DFT (r2SCAN) run on Cu substituting for Ti at the Σ13 (510)[001] symmetric tilt grain boundary in rock-salt TiN, Γ = 1/0.91 atoms/nm² (remark: not checked against measurements) finished: solute-induced change in the work of separation per solute atom in the Rice-Wang model, solute staying where cleavage leaves it (negative = embrittling) = 0.33 eV, ΔW_sep per unit area, no solute redistribution after cleavage = 0.06 J/m2, surface segregation energy from a substitutional site in bulk TiN, solute left at its as-cleaved site (negative if bound) = -0.45 eV
RPBE run on P in place of an interfacial Sc atom in the Al3Sc(111)/Ru(0001) coincidence cell, area per solute 0.87 nm², surface cell ratio 3:13, relative rotation 16.1°, residual Ru strain 2.7% / 2.7% (remark: the same calculation in r2SCAN missed its lab check; an idealized interface, with no sites tried inside the Ru; the conductor would break within itself first) finished: ΔW_sep per solute atom (Rice-Wang), solute on the Al3Sc fracture surface, negative for embrittlement = 0.79 eV
RPBE run on C_Si substitutional defect at the coincidence-site interface of tetragonal-phase WSi2(110) and N-terminated TiN(111), 0.71 nm² of interface per solute atom, surface cell ratio 4:9, relative rotation 0.2°, residual TiN strain 1.2% / 0.4% (remark: the same calculation in r2SCAN missed its lab check; an idealized interface, with no sites tried inside the TiN; the fracture surfaces are metastable) finished: ΔW_sep per solute atom (Rice-Wang), solute on the TiN fracture surface, negative for embrittlement = 0.87 eV
RPBE run on Co on the Mo site at the tetragonal MoSi2(110)/Si-terminated 3C-SiC(111) coincidence interface, 0.71 nm² of interface per solute atom, surface cell ratio 4:9, relative rotation 0.1°, residual SiC strain -2% / -2.3% (remark: the same calculation in r2SCAN missed its lab check; an idealized interface, with no sites tried inside the SiC; includes a transfer of charge that parted faces wouldn't have) finished: ΔW_sep per solute atom (Rice-Wang), solute on the SiC fracture surface, negative for embrittlement = 1.81 eV
RPBE run on Nb at the Rh/β-Si3N4 coincidence phase boundary, (111) plane of Rh against (0001) plane of β-Si3N4, 1.56 nm² of interface per solute atom, surface cell ratio 25:3, relative rotation 30°, residual Si3N4 strain 2% / 2% (remark: the same calculation in r2SCAN missed its lab check; an idealized interface, with no sites tried inside the Si3N4; the fracture surfaces are metastable) finished: change in ideal work of separation per segregant atom, Rice-Wang thermodynamic model, segregant on the Rh fracture surface (negative if embrittling) = 0.11 eV
DFT (PBEsol) run on Mg substitution for Cu at the (112)[1-10] symmetric tilt GB in CuAl2 (θ phase), Γ = 1/0.83 atoms/nm² (remark: not checked against measurements; the fracture surfaces are metastable) finished: solute-induced change in the work of separation per solute atom in the Rice-Wang model, solute staying where cleavage leaves it (negative = embrittling) = -0.61 eV
DFT (PBEsol) run on Au at the Cu Σ3 (112)[1-10] symmetric tilt GB (fcc), Γ = 1/0.63 atoms/nm² (remark: only its sign in r2SCAN was checked against measurements) finished: change in ideal work of separation per segregant atom, Rice-Wang thermodynamic model, segregant at its most favourable site on either fracture surface (negative if embrittling) = -0.35 eV
DFT (r2SCAN) run on Pd at the bcc Mo Σ13 (431)[-111] symmetric tilt boundary, Γ = 1/1.01 atoms/nm² (remark: only its sign was checked against measurements) finished: change in ideal work of separation per segregant atom, Rice-Wang thermodynamic model, segregant at its most favourable site on either fracture surface (negative if embrittling) = -0.84 eV, ΔW_sep per unit area with the solute on its preferred fracture surface, at the most stable site = -0.13 J/m2